We ran TASK on r²SCAN geometries on MgZnO₂ in space group Pmc2₁ doped to 2.6×10²¹ cm⁻³ with Si on the Mg sublattice (12.5% of sites) (ordered alloy supercell, periodic charge-neutral doping, pristine r2SCAN lattice constants, SOC not included) (remark: not checked against measurements) and found that its root-mean-square matrix element for electron scattering by dopants, multiplied by the cell volume, at wavevector transfer 0.96 Å⁻¹ and 1.88 eV from the band edge is 47 eV Å³. We ran r²SCAN on cubic diamond (Fd-3m) with 0.781% substitution of C by Ge (dopant density 1.4×10²¹ cm⁻³) (regularly spaced neutral dopants, constrained to the pristine r2SCAN cell, no SO coupling) (remark: not checked against measurements) and found that its root-mean-square matrix element for electron scattering by dopants, multiplied by the cell volume, at wavevector transfer 0.88 Å⁻¹ and 0.00 eV from the band edge is 11 eV Å³. When cubic SrTiO3 (Pm-3m) with Si on 3.7% of the Ti sites (6.2×10²⁰ cm⁻³) (periodic array of neutral dopants, at the undoped r2SCAN lattice, no spin-orbit coupling) is calculated with TASK on r²SCAN geometries (remark: not checked against measurements), the root-mean-square matrix element for electron scattering by dopants, multiplied by the cell volume, at wavevector transfer 0.54 Å⁻¹ and 0.04 eV from the band edge is 33 eV Å³. We ran TASK on r²SCAN geometries on BAs:S (F-43m, N_S = 5.7×10²⁰ cm⁻³, 1.56% of As sites) (regularly spaced neutral dopants, constrained to the pristine r2SCAN cell, no SO coupling) (remark: not checked against measurements) and found that its root-mean-square matrix element for electron scattering by dopants, multiplied by the cell volume, at wavevector transfer 0.66 Å⁻¹ and 0.01 eV from the band edge is 34 eV Å³.